{"formula": "amorphous In-Zn-O with In:Zn = 2:1", "case": "O atom (bonded to 4 In; 3.09 Å from the defect) at an O vacancy (charge +2; the missing O was bonded to 3 In and 1 Zn; nearest metals In at 2.3 Å, In at 2.3 Å, In at 2.6 Å, Zn at 2.7 Å and In at 3.3 Å)", "xc": "HSE06 on r²SCAN geometries", "remark": "such values missed their lab check; a learned potential made the glass; includes a lasting rearrangement of the glass", "quadrupole coupling C_Q of ¹⁷O [MHz]": 2.63}